First-principles data

PBEsol run on Y2InGaO6 [P-6m2] finished: heat of formation = -2.7 eV per atom
TASK run on Ga2 In1 N3 [Immm] finished: theoretical lowest direct band-gap energy E_dir = 1.337 eV
PBE run on Ge1 O7 Si1 Y2 [Cm], -0.75% (010) biaxial strain finished: longest Ge bond length in the first coordination shell = 1.763 angstrom, relative change in the (010) interplanar spacing = 0.828 %
LDA run on Hf1 N1 W1 [P31m] finished: density of electronic states g(E) within roughly 0.2 eV on either side of the Fermi level = 0.293 states/eV per atom
PBE+D3(BJ) run on sulphur [Pm-3m] finished: lattice constant a = 2.544 angstrom, ρ_calc = 3.234 g/cc, nearest-neighbor distance averaged over all atoms = 2.544 angstrom, minimum S–neighbor distance d_min = 2.544 angstrom [observed: S (orthorhombic, Fddd): density = 2.09 g/cm³ (293 K)]
PBE+U run on B3 Gd1 Ir3 Si1 [P63/m] finished: max. atomic spin moment m_s = 6.870 μB
HSEsol run on Mg1 O2 Sn1, two-dimensional crystal, uniaxial Δa/a_0 = -3%, with a the shortest lattice vector finished: theoretical lowest direct band-gap energy E_dir = 3.813 eV
SevenNet-l3i5 (machine-learned potential) run on Al1 Ta4 Te8 [F-43m] finished: B_0 = 59 GPa
MACE-MPA-0 (machine-learned potential) run on Co8 Mo3 Ti1 [P-4m2] (remark: without LO-TO splitting) finished: highest optical phonon frequency at Γ = 309 1/cm
PBEsol run on In1 Pr1 Pt4 [F-43m] finished: V/N = 18 Å3/atom
PBE+D3(BJ) run on Ag1 Au2 Ge1 [P-6m2] finished: V/N = 20 Å3/atom
PBEsol run on Co2 Mn1 Pb2 Ru1 [P-3m1], +1.5% strain along [1-100], no Poisson relaxation finished: net magnetic moment μ = 0.9 Bohr magnetons per atom
PBE run on Sr2HfTiO6 [I4/m] finished: heat of formation = -3.3 eV per atom
PBEsol run on β-germanium(IV) nitride [P63/m], +3% strain along [0001], no Poisson relaxation (remark: doubtful) finished: theoretical energy band gap = 1.6 eV
r²SCAN run on lead(II) tungstate [I41/amd] finished: B_0 = 71 GPa [observed: PbWO4 (scheelite, I41/a): bulk modulus = 64 GPa (298 K, isothermal, K' fixed at 4, high-pressure X-ray diffraction)]
PBEsol run on C3 Ge3 Pb1 Si5 [P3m1], uniaxial strain ∥ [1-100]: +0.75% finished: density of electronic states g(E) within roughly 0.4 eV on either side of the Fermi level = 0.115 states/eV per atom, elastic strain energy = 0.415 meV atom⁻¹, tension-positive uniaxial stress = 1.081 GPa
EAM (force field) run on hcp tantalum metal (remark: doubtful: it relaxed to a cell whose proportions differ from the given one's by over 8%; without LO-TO splitting) finished: highest optical phonon frequency at Γ = 127 1/cm
PBE run on Ag1 O8 Ta3 [Pmmn] finished: effective mass of electrons = 1.12 m₀
PBEsol run on H3 K1 Mn1 [Pm-3m] finished: Voigt–Reuss–Hill shear modulus = 39.04 GPa, E_Hill = 93.03 GPa, elastic tensor component C11 = 91.96 GPa, elastic tensor component C12 = 29.36 GPa, elastic tensor component C44 = 45.26 GPa, max. atomic spin moment m_s = 3.713 μB
PBE+D4 run on In2 S1 Se1 [P-6m2] finished: V/N = 28 Å3/atom
vdW-DF-C09 run on MnNiP2S6 [C2] finished: max. atomic spin moment m_s = 4.217 μB
PBEsol run on BiSbSTe2 [Pm], +1.5% biaxial strain in the (001) plane finished: lattice constant a = 7.367 angstrom, b = 4.259 angstrom, c lattice constant = 10.18 angstrom, ρ_calc = 6.647 g/cc, nearest-neighbor distance averaged over all atoms = 2.828 angstrom, minimum first-shell coordination distance d_min of Sb = 2.575 angstrom
PET-OMAD-S (machine-learned potential) run on W2Nb2SSe7 [P3m1] (remark: doubtful: it includes the strain energy of another functional's geometry) finished: heat of formation = -0.8 eV per atom
PET-OMat-S (machine-learned potential) run on Ir1 Si2 Ta1 [Pmn21], +1.5% (001) biaxial strain finished: V/N = 15 Å3/atom
PBEsol run on C4 Ge4 Pb1 Si7 [P3m1] (remark: doubtful) finished: c lattice constant = 26.91 angstrom
optB88-vdW run on TaNbN2 [P-6m2] finished: heat of formation = -1.6 eV per atom
GW (G₀W₀@PBE) run on α-B [R-3m] finished: theoretical energy band gap = 1.9 eV [observed: B (phase not stated): band gap = 1.5 eV (0 K)]
revPBE run on TaNbCo4 [P-6m2], spins ferromagnetic (remark: doubtful) finished: net magnetic moment μ = 0.2 Bohr magnetons per atom
LDA run on Ta3TiC4 [Pmmm], +1.5% uniaxial strain along [010] finished: V/N = 11 Å3/atom
PBEsol run on Li1 Mg2 [P63/mmc], uniaxial strain ∥ [0001]: -2% finished: elastic strain energy = 2.089 meV atom⁻¹, tension-positive uniaxial stress = -1.440 GPa
r²SCAN run on Ba3 O9 Sn1 Ti2 [Cmmm] finished: theoretical energy band gap = 2.7 eV
HSE06@PBE run on Cd1 O2 Sn1 [P4mm], lattice fixed to that of MgSnO2 finished: theoretical energy band gap = 1.0 eV